DFT results

monoclinic NaCaZrTaO6 (#4) by r2SCAN -> ρ 5.81 g/cm3, decomposition energy (negative if stable) -17 meV per atom, cohesive energy Ec 6.65 eV per atom
SrMgVO5 (P212121) by r2SCAN+U -> ρ 3.88 g/cm3, decomposition energy (negative if stable) 131 meV per atom